[PBEsol+D3(BJ)] C14H10N4Se4 [P-1, #2], pressure: 1 GPa: D(E) averaged from about 0.4 eV below to about 0.4 eV above E_F = 0.132 states/eV per atom
[DFT (PBEsol)] MnPdPt2Ni2 [P2/m, #10], at the lattice parameters of MnFePt2Ni2: D(E) averaged from about 0.4 eV below to about 0.4 eV above E_F = 1.215 states/eV per atom, largest on-site spin moment = 3.345 Bohr magnetons
[r2SCAN+rVV10] 4Hb-tantalum(IV) sulfide [P63/mmc, #194], +1.5% biaxial strain parallel to (0001), zero out-of-plane strain: D(E) averaged from about 0.4 eV below to about 0.4 eV above E_F = 0.530 states/eV per atom
[r2SCAN+D3(BJ)] C8H4As2 [P21/c, #14], pressure: 4.5 GPa (remark: doubtful): D(E) averaged from about 0.4 eV below to about 0.4 eV above E_F = 0.039 states/eV per atom
[r2SCAN-L] Hf7AlC2N2 [Pmm2, #25], (001) in-plane biaxial strain of -1.5%: D(E) averaged from about 0.4 eV below to about 0.4 eV above E_F = 0.466 states/eV per atom
[AM05] Y5Ge3 [P63/mcm], at 3 GPa: D(E) averaged from about 0.4 eV below to about 0.4 eV above E_F = 0.639 states/eV per atom
[HSE06 hybrid DFT] PdAgZnAl [P-43m, #215]: D(E) averaged from about 0.4 eV below to about 0.4 eV above E_F = 0.243 states/eV per atom
[r2SCAN meta-GGA] Ag3VSe4 [Ima2, #46]: D(E) averaged from about 0.4 eV below to about 0.4 eV above E_F = 0.404 states/eV per atom, near-E_F spin polarization = 27.05 %, largest on-site spin moment = 1.063 Bohr magnetons
[DFT-LDA] GeIn4STe6 [P-3m1, #164]: D(E) averaged from about 0.4 eV below to about 0.4 eV above E_F = 0.377 states/eV per atom
[r2SCAN meta-GGA] Ir2Co8Ni [C2/m]: D(E) averaged from about 0.4 eV below to about 0.4 eV above E_F = 0.929 states/eV per atom, near-E_F spin polarization = -63.00 %, largest on-site spin moment = 2.007 Bohr magnetons
[r2SCAN meta-GGA] CuInSn [P42/mmc, #131]: D(E) averaged from about 0.4 eV below to about 0.4 eV above E_F = 0.319 states/eV per atom
[vdW-DF2] Fe2RuNi2Cu [C2, #5], uud state: D(E) averaged from about 0.4 eV below to about 0.4 eV above E_F = 1.254 states/eV per atom, near-E_F spin polarization = -3.56 %, largest on-site spin moment = 2.857 Bohr magnetons
[DFT (PBEsol)] GaBiO2 [C2/m]: D(E) averaged from about 0.4 eV below to about 0.4 eV above E_F = 0.123 states/eV per atom
[HSE06+D3(BJ)] TiVSn2S8 [P-3m1, #164], -3.6% biaxial strain parallel to (0001), zero out-of-plane strain: D(E) averaged from about 0.4 eV below to about 0.4 eV above E_F = 0.033 states/eV per atom, near-E_F spin polarization = 31.31 %, largest on-site spin moment = 1.178 Bohr magnetons
[r2SCAN meta-GGA] NpH3 [P-3m1]: D(E) averaged from about 0.4 eV below to about 0.4 eV above E_F = 0.446 states/eV per atom
[DFT-LDA] Pd2In [Pnma, #62]: D(E) averaged from about 0.4 eV below to about 0.4 eV above E_F = 0.404 states/eV per atom